Simulation summary

* InGaSTe [#164]: HSE06+D3(BJ) calculated smallest direct gap 0.505 eV, hole mass (harmonic mean over directions) 0.259 m_e
* Ge₇C [#38], -1.6% (001) biaxial strain: DFT (PBEsol) volume 19.5 Å³/atom
* ScPtPd₂ [#123], P = 10 GPa: MS-B86bl calculated band gap 0.00 eV
* Rh3Ga [Pm-3m]: MS0 formation energy -0.29 eV/atom